We ran optB88-vdW on rhombohedral BN (under an applied pressure of 1.5 GPa) and found that its electron band mass is 0.50 mₑ. When Sn<sub>2</sub>W (Fddd, #70) (at the lattice parameters of CrSn<sub>2</sub>) is calculated with r2SCAN+rVV10, the electronic DOS in a window of about ±0.4 eV centered on the Fermi energy is 0.370 states/eV per atom. We ran EAM (force field) on Fe7Pd (Pmmm) and found that its volume per atom is 12.0 Å^3/atom. When Al<sub>4</sub>HgAs<sub>4</sub>Se (R3m, #160) is calculated with PET-OMAD-S+D3(BJ) (machine-learned potential) (remark: without LO-TO splitting), the maximum zone-center phonon frequency (no LO-TO splitting) is 392 cm⁻¹.